{"formula": "ZrRuPdGa(100) surface", "sg": "No. 119", "case": "4.2 Å film", "xc": "r²SCAN+D3(BJ)-ATM", "mean density of states in a window of roughly ±0.2 eV centred on EF [states/eV per atom]": 0.625}
{"formula": "Zr4AuAg(110) surface", "sg": "No. 123", "case": "6.9 Å film", "xc": "PBEsol", "mean density of states in a window of roughly ±0.2 eV centred on EF [states/eV per atom]": 1.573}
{"formula": "RhTeS2(11-20) surface", "sg": "No. 166", "case": "5.3 Å film", "xc": "HSE06", "mean density of states in a window of roughly ±0.2 eV centred on EF [states/eV per atom]": 0.308}
{"formula": "CrRh(110) surface", "sg": "No. 123", "case": "5.5 Å film", "xc": "LDA", "mean density of states in a window of roughly ±0.2 eV centred on EF [states/eV per atom]": 1.769, "DOS spin polarization near EF [%]": 31.96, "largest local magnetic moment (spin contribution) [Bohr magnetons]": 2.790}